Simulation summary

When a surface Ni atom (bonded to 4 Si, and to O of the adsorbate; 0.1 Å above the adsorbate-free surface's top heavy atom) beside intact adsorbed acetic acid on clean NiSi(010) (Pnma setting, b the shortest axis) (θ = 0.89 nm⁻²) is calculated with r²SCAN ΔSCF on r²SCAN+rVV10 geometries (remark: its lab check passed, but had no case like this; the thin slab distorts; the surface is metastable, as it has a lower form; at best metastable, as a reacted form is lower), the Ni 2p3/2 BE shift from the substrate signal is -0.96 eV, the initial-state component of the Ni 2p3/2 binding energy shift with respect to the substrate line is -0.90 eV and the final-state contribution to the Ni 2p3/2 core-level shift relative to the substrate peak is -0.06 eV.